Calculated properties

crystal & symmetry & system & functional & result \\
\hline
VMoN2 & P-6m2 & (11-20) surface, 8.5 Å film & PBE & surface energy σ 2.45 J/m² \\
tetragonal Cs2PdI6 & No. 139 & (100) face, 17.7 Å film & r²SCAN & valence band maximum below the vacuum level 6.17 eV \\